| formula | space group | system | theory | remark | total spin moment m_s of the cell [μ_B] | largest single-site spin moment (m_max) [μ_B] |
|---|---|---|---|---|---|---|
| Y2MnS4 | Cmc21 | neutral Y vacancy (7-fold site), 28-atom cell | GAM | not the ground state | 17 | 4.410 |